Relaxed structures from a DFT study of these cases:
- an O vacancy with added H near the interface of amorphous SiO2 on monolayer MoS2
- an O vacancy near the interface of amorphous SiO2 on monolayer MoS2

They can include metastable forms and reference structures, such as a clean host or a free molecule. Learned potentials proposed many of the starting structures, and made any amorphous part.

A periodic cell (H9Mo16O85S32Si41, charge -1), relaxed in HSE06+D3(BJ):
183
Lattice="12.6898 0 0 0 10.9897 0 0 0 22.2049" pbc="T T T"
S 1.585 2.668 1.793
S 4.769 2.668 1.778
S 7.96 2.667 1.781
S 11.124 2.659 1.761
S 0.008 5.409 1.781
S 3.182 5.406 1.777
S 6.366 5.402 1.768
S 9.548 5.402 1.782
S 1.611 8.171 1.794
S 4.772 8.16 1.77
S 7.957 8.161 1.763
S 11.124 8.178 1.771
S 0.01 10.929 1.79
S 3.183 10.918 1.775
S 6.36 10.914 1.766
S 9.541 10.928 1.785
Mo 3.187 1.749 3.316
Mo 6.361 1.751 3.306
Mo 9.556 1.768 3.327
Mo 12.677 1.761 3.341
Mo 1.598 4.502 3.321
Mo 4.776 4.5 3.313
Mo 7.952 4.501 3.313
Mo 11.118 4.472 3.308
Mo 3.189 7.237 3.31
Mo 6.372 7.237 3.293
Mo 9.543 7.25 3.304
Mo 0.015 7.255 3.302
Mo 1.604 10.009 3.317
Mo 4.774 9.999 3.304
Mo 7.944 9.993 3.299
Mo 11.123 10.003 3.323
S 4.778 2.667 4.85
S 6.367 5.419 4.846
S 4.784 8.148 4.816
S 1.601 8.165 4.848
S 7.95 8.157 4.834
S 11.126 8.163 4.833
S 6.366 10.912 4.832
S 11.126 2.647 4.901
S 1.599 2.67 4.864
S 7.938 2.676 4.854
S 0.009 5.425 4.851
S 3.19 5.412 4.853
S 9.535 5.418 4.851
S 0.006 10.92 4.883
S 3.191 10.914 4.851
S 9.525 10.911 4.854
H 4.747 9.014 6.883
H 11.925 6.532 7.037
H 9.264 1.172 7.163
O 4.753 9.83 7.391
O 11.069 3.971 7.571
O 9.903 8.987 7.612
Si 11.117 2.3 7.667
H 1.509 2.891 7.733
H 10.458 8.19 7.656
O 9.545 1.802 7.828
O 11.306 6.598 7.77
O 7.418 9.748 7.868
Si 5.945 10.114 8.429
Si 11.066 5.198 8.59
Si 8.676 9.065 8.639
O 5.806 0.675 8.842
O 3.535 2.052 8.915
Si 1.955 2.351 9.018
O 8.317 7.606 9.222
O 11.664 2.21 9.276
O 9.621 5.333 9.302
O 1.209 0.935 9.388
O 5.861 3.189 9.452
O 6.917 5.483 9.511
Si 4.992 1.848 9.565
O 12.253 5.059 9.681
O 5.793 9.184 9.741
Si 8.344 6.146 9.851
O 8.981 9.973 9.933
Si 12.435 1.077 10.097
O 1.608 3.429 10.211
O 4.359 5.202 10.183
O 11.483 10.755 10.208
Si 5.835 4.571 10.267
O 1.917 6.018 10.335
Si 0.858 4.813 10.583
O 3.866 7.703 10.69
Si 9.996 10.773 10.855
O 9.447 1.306 11.031
Si 3.383 6.209 10.962
Si 4.804 8.955 10.97
O 4.824 1.614 11.161
O 3.826 10.222 11.171
O 8.417 6.066 11.475
O 0.106 1.449 11.653
O 6.112 4.43 11.862
O 10.889 6.032 11.967
Si 4.074 0.541 12.089
O 9.551 3.683 12.155
O 0.485 4.946 12.182
Si 8.965 2.184 12.291
O 5.736 8.77 12.288
O 1.083 10.056 12.337
O 7.346 2.248 12.367
Si 9.51 5.294 12.363
O 10.003 10.113 12.352
Si 1.111 0.669 12.634
O 2.657 1.146 12.554
O 3.375 5.952 12.572
O 0.221 7.582 12.655
Si 12.248 6.12 12.823
Si 6.404 3.373 13.03
O 5.038 0.075 13.308
Si 1.038 8.787 13.33
O 7.6 10.355 13.405
Si 6.084 9.834 13.461
O 9.4 1.327 13.615
O 2.548 8.245 13.617
Si 9.168 10.7 13.617
O 5.047 2.819 13.727
O 9.295 5.537 13.937
Si 3.095 6.753 13.942
O 0.604 0.909 14.147
O 7.218 4.03 14.278
O 11.818 5.995 14.389
O 0.382 9.33 14.723
O 4.479 6.835 14.792
O 1.946 6.034 14.851
O 5.875 9.098 14.871
Si 10.335 6.051 15.048
O 9.693 10.066 14.99
Si 4.477 2.941 15.236
O 3.197 3.886 15.231
Si 0.602 10.815 15.344
O 9.73 7.488 15.459
Si 5.143 7.959 15.737
O 4.056 1.494 15.788
Si 7.162 3.793 15.875
Si 2.153 4.866 15.951
Si 9.586 8.94 16.131
O 2.033 10.828 16.083
O 5.594 3.587 16.224
O 7.965 2.439 16.29
O 10.383 5.09 16.345
O 12.174 0.284 16.373
O 0.864 3.975 16.402
O 3.974 8.659 16.61
O 7.818 4.994 16.748
Si 3.016 0.861 16.837
O 6.255 7.394 16.788
O 8.173 9.162 16.92
O 10.842 9.024 17.125
O 2.749 5.507 17.319
O 9.964 1.135 17.396
Si 9.269 4.941 17.51
O 2.176 2.014 17.585
Si 11.517 0.877 17.71
Si 8.733 2.12 17.689
Si 0.948 3.06 17.761
Si 7.005 8.436 17.803
O 3.857 0.02 17.92
Si 4.151 9.425 18.025
O 12.284 2.255 18.085
O 9.343 3.514 18.256
O 5.759 9.338 18.387
H 7.14 0.8 18.585
O 9.539 6.104 18.57
O 0.311 8.57 18.589
Si 11.487 9.156 18.596
O 7.723 1.528 18.8
Si 2.403 5.289 18.903
O 11.608 10.757 18.893
O 1.334 4.058 18.975
O 3.046 8.797 19.019
O 7.775 7.884 19.103
H 4.328 4.286 19.472
O 1.742 6.601 19.541
Si 1.605 8.209 19.519
Si 9.217 7.304 19.598
O 10.436 8.392 19.571
O 3.748 4.996 19.744
O 1.229 8.826 20.951
O 9.069 6.694 21.071
H 8.793 7.248 21.805
H 1.614 8.515 21.777
